Q: What does HSE06 give for C₃Gd₂O₉ (space group I2₁3, no. 199)?
A: The calculated band gap is 7.6 eV.

Task: estimate the r2SCAN result for NbNi₆Ti (space group P6̄m2, no. 187).
Answer: calculated band gap 0.0 eV

Task: estimate the HSE06 result for Cl₆CoCsRh (space group C2, no. 5).
Answer: calculated band gap 3.5 eV

Q: What does HSE06 give for TlCaZrF7 (space group Cmcm)?
A: The calculated band gap is 6.7 eV.

Task: estimate the HSE06 result for Br₅Cs₂STa (space group I4mm, no. 107).
Answer: calculated band gap 2.8 eV

Task: estimate the HSE06 result for Li2GaAlS4 (space group I-4).
Answer: calculated band gap 4.6 eV

Q: What does HSE06 give for LiN₈NdP₄ (space group Pnma, no. 62) (remark: 4f levels left out)?
A: The calculated band gap is 4.8 eV.

Task: estimate the HSE06 result for Ho₃PaRb₃S₈ (space group R3̄m, no. 166) (remark: 4f levels left out).
Answer: calculated band gap 1.9 eV

Task: estimate the HSE06 result for CsF₇Hg₂ (space group Cmmm, no. 65).
Answer: calculated band gap 0.0 eV

Q: What does HSE06 give for VS2 (space group R3m)?
A: The calculated band gap is 0.7 eV.

Task: estimate the r2SCAN+U result for BaEr₂NiO₅ (space group Immm, no. 71) (remark: 4f levels left out).
Answer: calculated band gap 2.7 eV

Q: What does HSE06 give for CdCl₆Cs₃K (space group R3̄c, no. 167)?
A: The calculated band gap is 5.6 eV.

Task: estimate the HSE06 result for PtSi₃U₂ (space group Pmm2, no. 25).
Answer: calculated band gap 0.0 eV

Q: What does HSE06 give for Sc₄SeTe₄ (space group C2/m, no. 12)?
A: The calculated band gap is 0.0 eV.

Q: What does HSE06 give for Ba₅Bi₂Si (space group Pnma, no. 62)?
A: The calculated band gap is 0.9 eV.

Q: What does r2SCAN+rVV10 give for BF₉Ge₃ (space group P2₁/c, no. 14)?
A: The calculated band gap is 5.5 eV.